DFT results

We ran PBEsol on GeSi$_{8}$C (space group No. 160) (-4.5% uniaxial strain along [11-20]) and found that its density of states within about 0.2 eV of the Fermi energy is 0.117 states/eV per atom, its elastic strain energy is 16.46 meV per atom and its uniaxial stress (tension positive) is -6.422 GPa. We ran HSE06 on SbBSe (space group No. 166) and found that its density of states within about 0.2 eV of the Fermi energy is 0.106 states/eV per atom. We ran LDA on Mo$_{2}$HfSe$_{6}$ (space group No. 12) and found that its density of states within about 0.2 eV of the Fermi energy is 0.293 states/eV per atom. We ran vdW-DF-cx on TiFe4Ir (space group F-43m) and found that its density of states within about 0.2 eV of the Fermi energy is 1.204 states/eV per atom, its spin polarization ratio near the Fermi energy is -10.43 % and its maximum spin magnetic moment on a single atom is 1.658 μB. When NiPd$_{4}$In (space group No. 65) is calculated with PBEsol+SOC, the density of states within about 0.2 eV of the Fermi energy is 0.951 states/eV per atom, the maximum spin magnetic moment on a single atom is 0.465 μB and the highest atom-resolved orbital moment m$_{L}$ in absolute value is 0.043 μB. When SnSi4CGe4 (space group I-4m2) (+2.25% shear strain between [110] and [001]) is calculated with GFN1-xTB (tight binding), the density of states within about 0.2 eV of the Fermi energy is 0.049 states/eV per atom, the elastic strain energy is 1.298 meV per atom and the τ$_{shear}$ is 0.862 GPa. When Hf$_{4}$FeCu$_{3}$ (space group No. 47) is calculated with OFR2 (remark: doubtful: a missing or small moment may come from starting with too little spin, or none), the density of states within about 0.2 eV of the Fermi energy is 0.951 states/eV per atom. When SrMgAg$_{2}$Ga$_{2}$ (space group No. 164) is calculated with PBEsol, the density of states within about 0.2 eV of the Fermi energy is 0.408 states/eV per atom. We ran r²SCAN on MoTlBr$_{6}$ (space group No. 225) and found that its density of states within about 0.2 eV of the Fermi energy is 0.942 states/eV per atom, its spin polarization ratio near the Fermi energy is 100 % and its maximum spin magnetic moment on a single atom is 0.998 μB. We ran r²SCAN on Lu4ZrAg5 (space group P4/mmm) (+1.8% shear strain between [001] and [110]) and found that its density of states within about 0.2 eV of the Fermi energy is 0.755 states/eV per atom, its elastic strain energy is 0.866 meV per atom and its τ$_{shear}$ is 0.736 GPa. When GeSi$_{7}$C$_{2}$ (space group No. 44) (on the lattice of SnSi7C2) is calculated with rMS-RPBEl, the density of states within about 0.2 eV of the Fermi energy is 0.228 states/eV per atom. We ran r²SCAN on Hf$_{3}$NbC$_{3}$N (space group No. 38) and found that its density of states within about 0.2 eV of the Fermi energy is 0.257 states/eV per atom. We ran r²SCAN on Pd4Ag (space group R-3m) (+1% uniaxial strain along [11-20]) (remark: doubtful: the average over energy may be far from the value at the Fermi level itself, and can even change the other way) and found that its density of states within about 0.2 eV of the Fermi energy is 1.567 states/eV per atom. When InAl$_{4}$N$_{2}$As$_{3}$ (space group No. 160) (on the lattice of InGa4N2As3) is calculated with vdW-DF3-opt2, the density of states within about 0.2 eV of the Fermi energy is 0.068 states/eV per atom. We ran HSE06 on Ru3Ge (space group P63/mmc) (on the lattice of Fe3Ge) and found that its density of states within about 0.2 eV of the Fermi energy is 1.105 states/eV per atom. We ran PBEsol+SOC on EuPt$_{5}$ (space group No. 191) (remark: doubtful) and found that its density of states within about 0.2 eV of the Fermi energy is 1.647 states/eV per atom.